According to DFT (LDA), rock-salt MgO with 2 Be for Mg in 16 formula units (one quasi-random cell, stress-free, space group Cm, pseudocubic axes a ≤ b ≤ c) (remark: not checked against measurements; includes local shifts around the defects) has a mean Mg polar displacement along the a axis of 0.025 Å, a b component of the average Mg polar displacement of 0.025 Å, a c component of the average Mg polar displacement of 0.010 Å and an ionic polarization calculated from formal charges of 18.8 μC cm⁻². At the r²SCAN+rVV10 level, MgO in the rock-salt structure with Ba occupying 4 of the 16 Mg sites in the cell (one quasi-random cell, stress-free, space group P1, pseudocubic axes a ≤ b ≤ c) (remark: not checked against measurements; the rock-salt cell is probably only metastable; the rock-salt cell is partly reconstructed; includes local shifts around the defects) shows a mean Mg polar displacement along the a axis of 0.011 Å, a b component of the average Mg polar displacement of 0.179 Å, a c component of the average Mg polar displacement of 0.141 Å and an ionic polarization calculated from formal charges of 27.8 μC cm⁻². At the r²SCAN+rVV10 level, MgO in the rock-salt structure with Be occupying 4 of the 16 Mg sites in the cell (one quasi-random cell, (111) film at 0% biaxial strain, space group P1, pseudocubic axes a ≤ b ≤ c) (remark: not checked against measurements; for one orientation of the dopants; includes local shifts around the defects) shows a mean Mg polar displacement along the a axis of 0.045 Å, a b component of the average Mg polar displacement of 0.050 Å, a c component of the average Mg polar displacement of 0.073 Å and an ionic polarization calculated from formal charges of 51.8 μC cm⁻². According to DFT (PBEsol), a NaCl-type MgO–BeO superlattice with (001) orientation (7 and 1 cation planes in turn, stress-free, space group P21, pseudocubic axes a ≤ b) (remark: not checked against measurements; functionals give different space groups) has a mean Mg polar displacement along the a axis of 0.000 Å, a b component of the average Mg polar displacement of 0.038 Å, a c component of the average Mg polar displacement of 0.000 Å and an ionic polarization calculated from formal charges of 13.2 μC cm⁻². According to DFT (LDA), MgO in the rock-salt structure with Sr occupying 4 of the 16 Mg sites in the cell (one quasi-random cell, stress-free, space group Cm, pseudocubic axes a ≤ b ≤ c) (remark: not checked against measurements; includes local shifts around the defects) has a mean Mg polar displacement along the a axis of 0.005 Å, a b component of the average Mg polar displacement of 0.005 Å and a c component of the average Mg polar displacement of 0.042 Å. According to r²SCAN+rVV10, MgO in the rock-salt structure with Be occupying 3 of the 16 Mg sites in the cell (one quasi-random cell, stress-free, space group P1, pseudocubic axes a ≤ b ≤ c) (remark: not checked against measurements; includes local shifts around the defects) has a mean Mg polar displacement along the a axis of 0.019 Å, a b component of the average Mg polar displacement of 0.015 Å, a c component of the average Mg polar displacement of 0.043 Å and an ionic polarization calculated from formal charges of 23.0 μC cm⁻². According to r²SCAN+rVV10, a (110) superlattice of rock-salt MgO and BeO (5 and 1 cation planes in turn, stress-free, space group Pm, pseudocubic axes a ≤ b) (remark: not checked against measurements) has a mean Mg polar displacement along the a axis of 0.017 Å, a b component of the average Mg polar displacement of 0.017 Å, a c component of the average Mg polar displacement of 0.074 Å and an ionic polarization calculated from formal charges of 35.2 μC cm⁻². According to r²SCAN+rVV10, MgO in the rock-salt structure with Be occupying 1 of the 16 Mg sites in the cell ((111) film at -2% biaxial strain, space group Cm, pseudocubic axes a ≤ b ≤ c) (remark: not checked against measurements; includes local shifts around the defects) has a mean Mg polar displacement along the a axis of 0.015 Å, a b component of the average Mg polar displacement of 0.015 Å, a c component of the average Mg polar displacement of 0.015 Å and an ionic polarization calculated from formal charges of 10.5 μC cm⁻². According to DFT (PBEsol), MgO in the rock-salt structure with Be occupying 5 of the 16 Mg sites in the cell (one quasi-random cell, stress-free, space group P1, pseudocubic axes a ≤ b ≤ c) (remark: not checked against measurements; includes local shifts around the defects) has a mean Mg polar displacement along the a axis of 0.029 Å, a b component of the average Mg polar displacement of 0.006 Å, a c component of the average Mg polar displacement of 0.156 Å and an ionic polarization calculated from formal charges of 58.4 μC cm⁻². At the DFT (LDA) level, MgO in the rock-salt structure with Be occupying 4 of the 16 Mg sites in the cell (one quasi-random cell, (111) film clamped to the lattice of NbN, space group P1, pseudocubic axes a ≤ b ≤ c) (remark: not checked against measurements; the rock-salt cell is probably only metastable; the rock-salt cell is far from its ideal form; for one orientation of the dopants; includes local shifts around the defects) shows a mean Mg polar displacement along the a axis of 0.098 Å, a b component of the average Mg polar displacement of 0.092 Å, a c component of the average Mg polar displacement of 0.129 Å and an ionic polarization calculated from formal charges of 26.8 μC cm⁻². According to DFT (PBEsol), rock-salt MgO with 1 Be for Mg in 16 formula units ((111) film clamped to the lattice of TiN, space group Cm, pseudocubic axes a ≤ b ≤ c) (remark: not checked against measurements; includes local shifts around the defects) has a mean Mg polar displacement along the a axis of 0.018 Å, a b component of the average Mg polar displacement of 0.018 Å, a c component of the average Mg polar displacement of 0.018 Å and an ionic polarization calculated from formal charges of 11.2 μC cm⁻². According to r²SCAN+rVV10, MgO in the rock-salt structure with Be occupying 2 of the 16 Mg sites in the cell (one quasi-random cell, (111) film clamped to the lattice of VN, space group P1, pseudocubic axes a ≤ b ≤ c) (remark: not checked against measurements; includes local shifts around the defects) has a mean Mg polar displacement along the a axis of 0.024 Å, a b component of the average Mg polar displacement of 0.024 Å, a c component of the average Mg polar displacement of 0.008 Å and an ionic polarization calculated from formal charges of 18.1 μC cm⁻².